Simulation summary

| formula | symmetry | case | functional | remark | result | lab value |
|---|---|---|---|---|---|---|
| Al$_{2}$SbAs | P-4m2 | 2/2 superlattice | hybrid DFT (HSE06) | - | calculated band gap 1.77 eV | - |
| BaLa2O4 | Cmcm | - | hybrid DFT (HSE06) | - | volume 18.3 Å³ per atom | - |
| CdGa2S4 | P-42m | - | DFT (r2SCAN) | - | lattice constant a 5.223 Å; lattice constant c 5.839 Å; density 3.963 g/cm³; mean distance to the nearest neighbour 2.330 Å | CdGa2S4 (defect chalcopyrite, I-4): density 4.03 g/cm³ |
| ScZnGa5 | P4/mmm | - | hybrid DFT (HSE06) | - | volume 18.0 Å³ per atom | - |
| C2Cl4S2 | P21/c | at 3 GPa | rVV10 | without LO-TO splitting | top optical phonon 797 cm⁻¹ | - |
| Ti$_{3}$S$_{5}$Se | Cm | - | SCAN+rVV10 | - | density of states within about 0.2 eV of the Fermi level 0.088 states/eV per atom | - |
| Ba2TaO4 | I4/mmm | at 6 GPa | OFR2 | - | density of states within about 0.2 eV of the Fermi level 0.292 states/eV per atom | - |
| Si$_{3}$C | P-3m1 | +2% [11-20] uniaxial strain | HSE12s | - | calculated band gap 0.00 eV | - |